1. SrAuSi (space group P-6m2), Ga substituting for Si, 1 in 8: HSE12s near-Fermi-level density of states (DOS, window half-width ≈ 0.4 eV) 0.471 states/eV per atom
2. chalcopyrite silver indium diselenide(110) surface, 8.6 Å thick film: HSE06 hybrid DFT ionization energy 6.26 eV
3. Ti2Cr2AlC3 MAX phase: SevenNet-l3i5 (machine-learned potential) bulk modulus B 189 GPa
4. orthorhombic Ti2AlO5(001) surface (space group No. 63), 14.5 Å thick film: optPBE-vdW near-Fermi-level density of states (DOS, window half-width ≈ 0.2 eV) 0.542 states/eV per atom
5. tetragonal K2NaCdF6 (space group No. 87), neutral V_F center (2-fold site), 30-atom supercell, elemental reference states: r²SCAN+SOC defect formation energy 0.84 eV
6. cubic Laves phase NbCr2, Fe_Cr center, 1 of 16 replaced: BLYP near-Fermi-level density of states (DOS, window half-width ≈ 0.4 eV) 1.250 states/eV per atom
7. monoclinic Te4AsP3S2 (space group No. 8): DFT-LDA enthalpy of formation -0.01 eV atom⁻¹
8. trigonal BaLaZn2Si2(11-20) surface (space group No. 164), 4.2 Å thick film: r²SCAN+SOC surface energy per unit area 1.01 J/m²